BPS2Se2 (P-4, #81) was studied in r2SCAN+rVV10, where its formation energy equals -0.2 eV/atom.

GaGeSe (P-3m1, #164) was studied in r2SCAN+rVV10, where its formation energy equals -0.4 eV/atom.

K2O2Sr (P-3m1, #164) was studied in r2SCAN+rVV10, where its formation energy equals -1.8 eV/atom.

Cu2LaSi2 (I4/mmm, #139) was studied in DFT-r2SCAN, where its formation energy equals -0.6 eV/atom.

TiS2 (P-3m1) was studied in DFT-PBE, where its formation energy equals -1.3 eV/atom. Experiment gives it a formation enthalpy of -407.1 kJ/mol (hexagonal, 298 K).

Pb3Mg4TiO12 (R3) was studied in r2SCAN+rVV10, where its formation energy equals -2.2 eV/atom.

Within r2SCAN+rVV10, BrCoSe35Sn17 (Cm, #8) is found to have a formation energy of -0.4 eV/atom.

Within DFT-r2SCAN, FeNbO6Ra2 (I4/mmm, #139) is found to have a formation energy of -2.7 eV/atom.

layered LiO2Rh (R-3m, #166) was studied in r2SCAN+rVV10, where its formation energy equals -1.5 eV/atom.

KP5W4 (P63/mmc, #194) (treated as non-magnetic) was studied in DFT-PBE, where its formation energy equals -0.4 eV/atom.

AgBiCr2O8 (I-4, #82) was studied in r2SCAN+rVV10, where its formation energy equals -1.6 eV/atom.

YSbSe (I4/mmm) was studied in r2SCAN+rVV10, where its formation energy equals -1.5 eV/atom.

Within DFT-r2SCAN, Ni2GaBi2 (P-3m1) is found to have a formation energy of -0.2 eV/atom.

Ca2S7Y6 (Fm-3m, #225) was studied in r2SCAN+rVV10, where its formation energy equals -2.2 eV/atom.

Within DFT-r2SCAN, PPdRa (P21/c, #14) is found to have a formation energy of -1.0 eV/atom.

Within rev-vdW-DF2, BiI2La2 (P-3m1, #164) is found to have a formation energy of -1.3 eV/atom.